DFT results

Sn2Ge5Si (P3m1, No. 156)
functional: SevenNet-l3i5 (machine-learned potential)
volume per atom: 26.0 Å³/atom

trigonal Te, -2% biaxial strain in the (0001) plane
functional: PBE+D3(BJ)
lowest zone-center optical phonon frequency (negative if imaginary): 78.95 cm⁻¹

GaBiO3 (R-3c, No. 167)
functional: GGA-PBE
remark: without LO-TO splitting
maximum zone-center phonon frequency (no LO-TO splitting): 645 cm⁻¹

TaW2MoS8 (P3m1, No. 156), -1.5% uniaxial strain along [1-100]
functional: PBE+D3(BJ)
volume per atom: 17.5 Å³/atom

YLuSe2F2 (R-3m), -0.8% biaxial strain in the (0001) plane
functional: GGA-PBE
unit-cell edge length a: 4.005 Å
lattice constant c: 26.84 Å
mass per unit volume: 6.143 g/cm³
mean nearest-neighbour (NN) spacing: 2.570 Å
shortest F nearest-neighbour distance: 2.343 Å
d_max from F to its first coordination shell: 2.434 Å

CoPtCu2 (Cmmm, No. 65), on the lattice of CoNiCu2
functional: GGA-PBE
density of electronic states g(E) within roughly 0.2 eV on either side of the Fermi level: 1.003 states/eV per atom
average vF: 3.046 10⁵ m/s
spin polarisation near the Fermi level: -60.55 %
highest spin moment of any atom: 1.592 Bohr magnetons
orientationally averaged unscreened plasma frequency: 6.200 eV
ρ × λ (directional average): 6.545 10⁻¹⁶ Ω m²

BaCaTi2O6 (I-42m, No. 121), on the lattice of SrCaTi2O6
functional: GGA-PBEsol
remark: without LO-TO splitting
maximum zone-center phonon frequency (no LO-TO splitting): 825 cm⁻¹

alpha-FeSi2
functional: MACE-MPA-0 (machine-learned potential)
ΔHf: -0.39 eV per atom
experiment: formation enthalpy -77.8 kJ/mol, or -0.269 eV/atom (tetragonal)

HfSn3S2Se6 (P3m1, No. 156), +0.8% biaxial strain in the (0001) plane
functional: PBE+D3(BJ)
volume per atom: 24.8 Å³/atom

ScRh6C2S2 (Pm, No. 6)
functional: GGA-PBEsol
unit-cell edge length a: 6.716 Å
length of lattice vector b: 3.245 Å
lattice constant c: 7.084 Å
mass per unit volume: 8.687 g/cm³
mean nearest-neighbour (NN) spacing: 2.095 Å
lattice angle β of the conventional cell: 111.7 degrees

KNaCo4Se4 (C2/m, No. 12), -0.75% biaxial strain in the (001) plane
functional: SevenNet-l3i5 (machine-learned potential)
volume per atom: 19.2 Å³/atom

LaOI (P4/nmm, No. 129)
functional: PBE+D3(BJ)
remark: without LO-TO splitting
maximum zone-center phonon frequency (no LO-TO splitting): 446 cm⁻¹